First-principles data

LAK on r2SCAN geometries gives a Zn atom (bonded to 4 O; 2.93 Å from the defect) at an O vacancy holding one H (charge -1; as H on metal; the missing O was bonded to 3 In; nearest metals In at 1.8 Å, In at 2.3 Å, In at 2.5 Å, Zn at 2.9 Å and Ga at 3.0 Å) in amorphous In-Ga-Zn oxide (In:Ga:Zn = 2:3:1) (remark: such values missed their lab check; a learned potential made the glass; metals trap two of the electrons, and in HSE06 such forms are almost never as stable as charge +1) a ⁶⁷Zn quadrupole coupling constant (C_Q) of 29.6 MHz. r2SCAN-D4//ωB97X-D3(BJ) gives the gas-phase oxidative addition of HBr to Ni(CO)3 to form NiHBr(CO)3 (remark: the same calculation in ωB97M-V missed its lab check on transition metals' reaction enthalpies) a H(products) − H(reactants) at 298 K of -5.0 kJ/mol. ωB97M-V//ωB97X-D3(BJ) predicts that the gas-phase dissociative electron attachment e⁻ + YEt2(NH2) → YEt2 + NH2⁻ (remark: not checked against measurements) has a thermochemical threshold Eth(0 K) of 3.69 eV. r2SCAN+rVV10 predicts that a C atom (bonded to H and 2 C, and to Rh of the surface; one of 4 alike) of intact adsorbed CpH on bare (111)-oriented rhodium surface (surface coverage 1.01 nm⁻²) has a d(C–H) of 1.09 Å, a min. C-C bond distance of 1.46 Å, a maximum C–C bond length of 1.49 Å, an adsorbate–surface C–Rh bond length of 2.13 Å and a perpendicular height above the outermost heavy atom of the adsorbate-free substrate of 2.1 Å. DFT (r2SCAN) predicts that Be-substituted SiGe (F-43m, Ge-site dopant fraction 6.25%, dopant concentration 1.5×10²¹ cm⁻³) (ordered alloy supercell, periodic charge-neutral doping, pristine r2SCAN lattice constants) (remark: not checked against measurements) has a spin–orbit coupling (SOC) contribution to the depth of EF below the valence band top for the pure host with rigid bands at the same hole density of 0.057 eV. ωB97M-V//ωB97X-D3(BJ) gives the gas-phase ion-pair formation e⁻ + As(NHMe)3 → As(NHMe)2⁻ + NHMe⁺ (rearranged) + e⁻ (remark: not checked against measurements) a thermochemical threshold Eth(0 K) of 7.88 eV. hybrid DFT (HSE06) predicts that C on As's site with added H near the interface of Al2O3 on As-terminated In0.5Ga0.5As(001) (d = 3.8 Å into In0.5Ga0.5As, interface 1: upper As-term. In0.5Ga0.5As(001)/Al2O3) (remark: one site in one model; this method missed its lab check) has an isotropic part of the 115In hyperfine tensor at the atom with the largest spin, charge state -1 of 2575.2 MHz. DFT (r2SCAN) predicts that an O atom (bonded to 1 In and 2 Ga; 3.16 Å from the defect) at an O vacancy with one H 2.6 Å away (charge -1; as H on metal; the missing O was bonded to 3 In; the metals nearest to the vacant site are In at 1.6 Å, In at 2.2 Å, In at 2.5 Å, In at 2.8 Å and Ga at 3.0 Å) in amorphous In-Ga-O with In:Ga = 3:1 (remark: not checked against measurements; a learned potential made the glass; it may ionize in a larger cell; metals trap two of the electrons, and in HSE06 such forms are almost never as stable as charge +1; without the cell's charged background, about 0.2 eV higher per unit of positive charge; with the core hole its sign may differ) has an O 1s binding energy shift in the initial-state approximation, relative to the O mean in the pristine film of 0.14 eV and an initial-state contribution to the O 1s binding energy shift, referenced to the same atom with no defect present of -0.09 eV. hybrid DFT (HSE06) predicts that N on O's site next to Y on Al's site in alpha-Al2O3 in R-3c (charge 0, spin 1/2, about C1 symmetry) has a sum of Al atomic spin populations of 0.00 electrons, a sum of N atomic spin populations of 0.84 electrons, a sum of O atomic spin populations of 0.13 electrons and a sum of Y atomic spin populations of 0.03 electrons. LAK on r2SCAN geometries gives an O atom (bonded to 3 Ga at 1.80 to 2.06 Å) in amorphous In-Ga-Zn-O (In:Ga:Zn = 1:4:1) (defect-free, melt-quenched sample 7) (remark: such values missed their lab check; a learned potential made the glass) a ¹⁷O QCC (C_Q) of 4.75 MHz. rev-vdW-DF2//r2SCAN+rVV10 predicts that the ligand transfer F* + SiHCl(CH3)2 → Cl* + SiHF(CH3)2, which hands Cl to a top Al atom (originally bonded to 4 F and 2 O) on amorphous AlOF (A = 1.39 nm² per surface cell) (remark: r2SCAN+rVV10 missed its lab check on barriers; a more strongly bound state lies off this path; one site of one small amorphous model; the starting site has a lower form) has a largest cumulative energy rise from any state to a later one on the reaction and desorption pathway of 1.16 eV. hybrid DFT (HSE06) predicts that a substitutional Zr impurity at the Hf site neighboring a substitutional La impurity at the Hf site in monoclinic hafnium(IV) oxide in P21/c (charge +1, spin 1, about C1 symmetry, nucleus: O with 2 Hf at 2.05 to 2.11 Å, 1 O at 2.10 Å and 1 La at 2.34 Å, 3.36 Å from the atom with the most spin) has an a_iso(¹⁷O) of -28.4 MHz, an A_dip(¹⁷O) (A∥ = A_iso + 2A_dip) of -40.7 MHz, a ¹⁷O CQ of -8.19 MHz, a η of 0.31, a net unpaired spin inside the atomic Voronoi polyhedron of 0.490 electrons and a net s-electron spin within the atom's projector augmented-wave sphere of 0.010 electrons. PBEsol on HSE06 geometries gives a substitutional Co impurity at the Hf site in zircon-type hafnium(IV) silicate (charge 0, spin 5/2, about Cs symmetry, nucleus: Si with 4 O at 1.58 to 1.66 Å, 3.3 Å from the atom with the most spin) a net unpaired spin inside the atomic Voronoi polyhedron of -0.002 electrons. r2SCAN+rVV10 gives the band of the skeletal bend at C bonded to three C and Hf (3 modes per cell) at the reacting site after the step O-H* + Hf(MeCp)2Me(OMe) → O-Hf(MeCp)2(OMe)* + CH4 on hydroxylated (101) face of α-cristobalite SiO2 with 4.9 OH nm⁻² present as single silanols (A_cell = 1.6 nm²) (remark: not checked against measurements; the product may have lower forms) an IIR per cell (E ⊥ surface) of 1.3 km/mol. PBEsol + non-self-consistent spin-orbit coupling on rescaled r2SCAN geometries gives a free-standing 1.12 nm thick (110) film of W in Im-3m (5 atomic layers, with 7 H atoms/nm² adsorbed in an ordered layer on the top face, 300 K, current along [001]) (remark: not checked against measurements) a ballistic conductance per unit width of 13.9 G₀/nm, a conductance per unit cross-section in the ballistic limit of 0.965 ×10¹⁵ S/m², a ballistic conductance per unit area relative to bulk of 1.08, a conductivity normalised by its bulk value at the same constant τ of 0.766 and a ballistic conductance relative to the clean film along the same crystal direction of 0.860. r2SCAN+rVV10 with HSE06 band edges predicts that the Au interstitial in 2H-molybdenum(IV) selenide (remark: a lower state may be missing; spin-orbit coupling matters here, and is left out; less sure for a partly filled d or f shell) has a (0/1+) CTL above the VBM of 1.04 eV and a (0/1+) CTL below the CBM of 0.35 eV.